crystal & symmetry & case & functional & remark & lattice thermal conductivity κ$_{L}$ at 200 K [W/mK] & lattice thermal conductivity κ$_{L}$ at 400 K [W/mK] & lattice thermal conductivity κ$_{L}$ at 600 K [W/mK] \\
\hline
3C-SiC & F-43m, #216 & B-on-Si substitution (B$_{\mathrm{Si}}$), charge -1, no free-carrier scattering, 1e20 defects/cm³ & r²SCAN + T-matrix and Boltzmann transport & this method missed its lab check on dopants that give free carriers; the defect's scattering is probably a little low & 731 & 293 & 185 \\